DFT results

an extra He atom in amorphous W2N, mean over cells
functional: r2SCAN
remark: not checked against measurements; a cell of the glass isn't fully settled; a learned potential made the glass
zero-point correction to the solution energy at the most stable site (from He gas): 0.08 eV

additional Cl atom in a-TaC, avg. across cells
functional: r2SCAN
remark: not checked against measurements; the glass itself settled at a site, which makes this unsure; a cell of the glass isn't fully settled; a most stable site has a host atom moved to another place, and a lower one may have been missed; a site's energy may be too low, if the glass itself settled; a learned potential made the glass
zero-point correction to the solution energy at the most stable site (from Cl2 gas): 0.03 eV

an extra Cl atom in amorphous TiN, mean over cells
functional: r2SCAN
remark: not checked against measurements; the glass itself settled at a site, which makes this unsure; a most stable site has a host atom moved to another place, and a lower one may have been missed; a site's energy may be too low, if the glass itself settled; a learned potential made the glass
zero-point correction to the solution energy at the most stable site (from Cl2 gas): 0.03 eV

an extra O atom in amorphous TiB2, mean over cells
functional: r2SCAN
remark: not checked against measurements; the glass itself settled at a site, which makes this unsure; a most stable site has a host atom moved to another place, and a lower one may have been missed; a learned potential made the glass
zero-point correction to the solution energy at the most stable site (from triplet O2 gas): 0.05 eV